Crystal, Space group, Case, Theory, Remark, Result
CsLiS2Zn, I-4m2, -, PBEsol+D3(BJ), -, volume 21.1 Å³ per atom
CaO2Zn, Cmcm, -, optB88-vdW, -, mean electron mass 0.35 electron masses
Ba3SrN4Br2, P1, -, DFT (PBEsol), -, volume 23.0 Å³ per atom
Ir4N, Pm-3m, -, mBEEF, -, energy of formation 1.04 eV per atom
Cu2Si2Y, I4/mmm, -, DFT (PBEsol), -, density of states within about 0.2 eV of the Fermi level 0.232 states/eV per atom; shear modulus (Hill average) 77.71 GPa; Young's modulus (Hill average) 193.7 GPa; elastic constant C11 222.1 GPa; elastic constant C12 57.35 GPa; elastic constant C13 92.73 GPa
Au3Si, Pm-3m, -, vdW-DF-C09, -, volume 16.9 Å³ per atom
Br4C6O6Ru2, C2/m, at 0.5 GPa, DSH, -, calculated band gap 5.19 eV
AgCaTe3Y, Cmcm, -, TASK, -, hole mass (harmonic mean over directions) 0.457 m_e
AlInMgSe4, I-4, -, PET-MAD-S 1.6 (machine-learned potential), without LO-TO splitting, top optical phonon 366 cm⁻¹
ordered Ta0.25Nb0.75, P2/m, on the lattice of TaMo3, hybrid DFT (HSE06), -, calculated band gap 0.00 eV
AlAuS2, R-3m, -, DFT (r2SCAN), -, volume 19.4 Å³ per atom
Al2In4P3Sb3, P3m1, +0.8% uniaxial strain along [11-20], mBEEF, -, "energy relative to the unstrained cell 0.043 meV/atom; uniaxial stress, positive in tension 0.545 GPa"
BaINaO6Sr, F-43m, -, hybrid DFT (HSE06), -, highest zone-centre vibration of the computed cell 770.8 cm⁻¹
C2La2SiSnY4, I4/mmm, -, vdW-DF3-opt1, -, volume 23.9 Å³ per atom
Ba2CaNbSe6, C2/m, -, DFT (PBEsol), -, calculated band gap 0.00 eV
BaCuLaO4, I4mm, -, MACE-MPA-0 (machine-learned potential), without LO-TO splitting, top optical phonon 519 cm⁻¹